## ZnO (zinc oxide), Rh substitutional on Zn, neutral, 3 unpaired electrons
DFT-PBEsol results
on-site force constant of Rh (softest direction): 7.4 eV/Å²
on-site force constant of Rh (intermediate direction): 7.5 eV/Å²
on-site force constant of Rh (stiffest direction): 7.5 eV/Å²